Calculated properties

Ni<sub>3</sub>CoTi<sub>2</sub>Si<sub>6</sub> in Amm2, no. 38 by DFT (PBEsol) → density of states within about 0.4 eV of the Fermi level 0.333 states/eV per atom
Ti8Si5Ge3 in P2/m, +4.5% biaxial strain in the (001) plane by r2SCAN meta-GGA → density of states within about 0.4 eV of the Fermi level 0.528 states/eV per atom
Co<sub>8</sub>Ta<sub>3</sub>Al in P3m1, no. 156 by DFT (PBE) → density of states within about 0.4 eV of the Fermi level 1.211 states/eV per atom, spin polarisation near the Fermi level -3.62 %, largest spin moment on one atom 0.160 μB
Zr2NbCN2 in Cm, Cm order with 56% unlike pairs by r2SCAN meta-GGA → density of states within about 0.4 eV of the Fermi level 0.432 states/eV per atom, energy relative to the Pm order -7.216 meV/atom
VHf<sub>3</sub>S<sub>8</sub> in P2/m, no. 10, -2% uniaxial strain along [010] by PBE+D3(BJ) → density of states within about 0.4 eV of the Fermi level 0.282 states/eV per atom, spin polarisation near the Fermi level 72.81 %, largest spin moment on one atom 1.040 μB, energy relative to the unstrained cell 3.695 meV/atom, uniaxial stress, positive in tension -2.890 GPa
ordered Sn<sub>1.5</sub>Ge<sub>0.5</sub>C in P6<sub>3</sub>mc, no. 186, -0.75% biaxial strain in the (0001) plane by revTPSS → density of states within about 0.4 eV of the Fermi level 0.243 states/eV per atom, energy relative to the unstrained cell 1.226 meV/atom, mean in-plane stress, positive in tension -1.217 GPa
CrAl5 in P6322 by DFT (PBE) → density of states within about 0.4 eV of the Fermi level 0.316 states/eV per atom
Re4S5Se3 in Pm, no. 6 by DFT (PBEsol) → density of states within about 0.4 eV of the Fermi level 0.295 states/eV per atom
In<sub>3</sub>B<sub>5</sub>N<sub>8</sub> in Imm2, no. 44 by r2SCAN+D3(BJ) → density of states within about 0.4 eV of the Fermi level 0.139 states/eV per atom
Cu<sub>3</sub>Fe in P4/mmm, no. 123, +2.4% biaxial strain in the (001) plane, other dimensions held by DFT (PBEsol) → density of states within about 0.4 eV of the Fermi level 1.065 states/eV per atom, largest spin moment on one atom 2.776 μB, mean in-plane stress, positive in tension 7.484 GPa
Hf3TiN4 in P21/m, +1.2% biaxial strain in the (100) plane by DFT (PBEsol) → density of states within about 0.4 eV of the Fermi level 0.329 states/eV per atom, energy relative to the unstrained cell 5.162 meV/atom, mean in-plane stress, positive in tension 6.375 GPa
MoCr<sub>2</sub>ZrN<sub>4</sub> in P3m1, no. 156, P3m1 order with 6% unlike pairs by DFT-LDA → density of states within about 0.4 eV of the Fermi level 0.589 states/eV per atom, energy relative to the P3m1 order with 12% unlike pairs 8.358 meV/atom
Ge<sub>5</sub>C in P-62m, no. 189 by DFT (PBE) → density of states within about 0.4 eV of the Fermi level 0.076 states/eV per atom
Ta4Ti3C7 in Cm, -2% biaxial strain in the (001) plane by DFT (PBEsol) → density of states within about 0.4 eV of the Fermi level 0.290 states/eV per atom, mean in-plane stress, positive in tension -14.20 GPa
orthorhombic tungsten ditelluride, +2% uniaxial strain along [010], other dimensions held by vdW-DF-C09 → density of states within about 0.4 eV of the Fermi level 0.299 states/eV per atom
NiFeB<sub>2</sub> in I-4m2, no. 119 by DFT (PBEsol) → density of states within about 0.4 eV of the Fermi level 0.555 states/eV per atom, spin polarisation near the Fermi level -40.28 %, largest spin moment on one atom 0.968 μB
Pt<sub>2</sub>Co<sub>3</sub>Si<sub>10</sub> in I4/mmm, no. 139 by r2SCAN meta-GGA → density of states within about 0.4 eV of the Fermi level 0.215 states/eV per atom
MoSnInYS<sub>8</sub> in I-4m2, no. 119 by SCAN (remark: doubtful) → density of states within about 0.4 eV of the Fermi level 0.121 states/eV per atom
Sn<sub>3</sub>Cu<sub>2</sub>AuNi<sub>6</sub> in Immm, no. 71, +1% biaxial strain in the (100) plane by DFT (PBEsol) → density of states within about 0.4 eV of the Fermi level 0.546 states/eV per atom, energy relative to the unstrained cell 1.936 meV/atom, mean in-plane stress, positive in tension 2.293 GPa
Pd<sub>2</sub>CoFe<sub>9</sub> in P4/mmm, no. 123 by DFT (PBEsol) → density of states within about 0.4 eV of the Fermi level 0.863 states/eV per atom, spin polarisation near the Fermi level -42.57 %, largest spin moment on one atom 2.806 μB
RhCoAs in Pnma, +3.6% uniaxial strain along [010] by DFT (PBE) → density of states within about 0.4 eV of the Fermi level 0.835 states/eV per atom, spin polarisation near the Fermi level -22.70 %, largest spin moment on one atom 0.365 μB, energy relative to the unstrained cell 8.801 meV/atom, uniaxial stress, positive in tension 6.075 GPa
ScBSb<sub>2</sub> in Amm2, no. 38 by TPSS → density of states within about 0.4 eV of the Fermi level 0.491 states/eV per atom
AuAg9In2 in Cmmm, at 3 GPa by DFT (PBE) → density of states within about 0.4 eV of the Fermi level 0.292 states/eV per atom
CuAu-I-type NiMn by r2SCAN meta-GGA (remark: doubtful: it relaxed to a cell whose proportions differ from the given one's by over 8%) → density of states within about 0.4 eV of the Fermi level 0.560 states/eV per atom, largest spin moment on one atom 3.730 μB